[HSE06 on r²SCAN geometries] amorphous InGaZnO4 with a low mass density of 5.24 g cm⁻³, Zn atom (bonded to 3 O; to 4 O without the defect; 3.74 Å from the defect) at an O vacancy holding one H (charge +1; as H on metal; the missing O was bonded to 2 In, 1 Ga and 1 Zn; nearest metals Ga at 1.8 Å, Zn at 2.0 Å, In at 2.5 Å, In at 3.1 Å and In at 3.7 Å) (remark: such values missed their lab check; a learned potential made the glass): quadrupole coupling C_Q of ⁶⁷Zn = 54.7 MHz